Calculated properties

aluminum antimonide, substitutional Co impurity at the Al site, charge -1, 3 unpaired electrons, no free-carrier scattering, 1e20 defects/cm³
functional: PBEsol (partly with r²SCAN force constants) + T-matrix and Boltzmann transport
remark: the same calculation in r2SCAN missed its lab check on dopants that give free carriers; the defect's scattering is probably a little low; leaves out scattering by the defect's spin or reorientation
lattice thermal conductivity at 300 K (free paths limited by boundaries to 20 nm): 4.47 W/(m K)
lattice thermal conductivity at 300 K (free paths limited by boundaries to 100 nm): 10.2 W/(m K)
lattice thermal conductivity at 300 K (free paths limited by boundaries to 1000 nm): 20.6 W/(m K)